First-principles data

Q: What does PBEsol ΔSCF on r2SCAN geometries give for the point defect Ta(i) in 4H-SiC in P63mc, hexagonal (4H polytype, charge +3, atom: Si with 3 C at 1.76 to 1.92 Å, 1 Ta at 2.27 Å and 1 Si at 2.62 Å, 2.3 Å from the defect) (remark: such values missed their lab check; the frozen core may make Si's shifts 10 to 20% too large)?
A: The ΔEB(Si 2p) relative to the same site in the perfect lattice is 0.87 eV and the Si 2p core-level binding energy shift relative to the average over Si sites in the perfect crystal is 0.89 eV.